First-principles data

| Formula | System | Method | Remark | Result |
|---|---|---|---|---|
| Ti-site-substituted SrTiO3 in the perovskite structure (1 Zr per 4 f.u.) | (001)-oriented film under +2% biaxial strain, space group P1, pseudocubic setting with a ≤ b | r2SCAN+rVV10 | this method missed its lab check; for one orientation of the dopants; the cell is polar, so this may be a frozen ferroelectric's response; r2SCAN+rVV10 missed a lab check of how strain shifts anatase's soft mode; omits the quantum motion that keeps real SrTiO3 non-polar | soft-mode share of the a-axis lattice permittivity 0.13 |
| perovskite SrTiO3 with 4 Sr replaced by La and 4 Ti by Sc in a supercell of 8 formula units | one special quasirandom structure, stress-free, space group P1, pseudo-cubic axes ordered a ≤ b ≤ c | DFT-LDA | the same calculation in r2SCAN+rVV10 missed its lab check; the cell is polar, so this may be a frozen ferroelectric's response; omits the quantum motion that keeps real SrTiO3 non-polar | soft-mode share of the a-axis lattice permittivity 0.15 |
| Ruddlesden-Popper Sr3Ti2O7 | stress-free, space group I4/mmm, the ideal Ruddlesden-Popper cell's axes a ≤ b | DFT-LDA | the same calculation in r2SCAN+rVV10 missed its lab check | soft-mode share of the a-axis lattice permittivity 0.23; fractional soft-mode contribution to ε_ion along b 0.23 |
| SrTiO3 in the perovskite structure with 1 H_i and 1 Ti-site Sc per 8 f.u. | most stable configuration found, fully relaxed, P1 symmetry, pseudocubic a ≤ b ≤ c | DFT-LDA | the same calculation in r2SCAN+rVV10 missed its lab check; the cell is polar, so this may be a frozen ferroelectric's response; omits the quantum motion that keeps real SrTiO3 non-polar | soft-mode share of the a-axis lattice permittivity 0.23 |